First-principles data

Rh atom inserted into amorphous Ge2As3Se5, charge state +1, averaged over the lowest-energy site in each cell by r²SCAN (remark: this method missed its lab check; a learned potential made the glass; the guest binds to a flaw of the glass in some cells) → dNN of Rh 2.35 angstrom